Calculated properties

According to r²SCAN+rVV10, a (100)-oriented surface of MnFe2Ni3 [#12] (3.7 Å thick) (remark: doubtful: it includes the strain energy of another functional's geometry) has a surface energy of 2.56 J/m2.

At the hybrid DFT (HSE06) level, the (11-20) surface of RbZnP [P63/mmc] (6.1 Å film) shows a surface energy of 0.46 J/m2.

According to DFT (PBEsol), a (110)-oriented surface of SnAu [#221] (7.4 Å thick) has a surface energy of 0.50 J/m2.

According to BEEF-vdW, a (100)-oriented surface of Li3ClI2 [#44] (8.6 Å thick) (remark: doubtful: it includes the strain energy of another functional's geometry) has a surface energy of 0.18 J/m2.

At the SevenNet-0 (machine-learned potential) level, a (11-20)-oriented surface of SrMgGa4 [#191] (9.1 Å thick) shows a surface energy of 0.48 J/m2.

According to DFT (r2SCAN), the (100) surface of CaZn3Ga [I4mm] (4.2 Å film) has a surface energy of 1.01 J/m2.

According to DFT (LDA), the (100) surface of Tl2CdGeS4 [I-42m] (3.8 Å film) (remark: doubtful: it includes the strain energy of another functional's geometry) has a surface energy of 0.37 J/m2.

At the HSEsol level, a (110)-oriented surface of Ti3W2Zn [#123] (9.0 Å thick) (remark: doubtful: it includes the strain energy of another functional's geometry) shows a surface energy of 2.61 J/m2.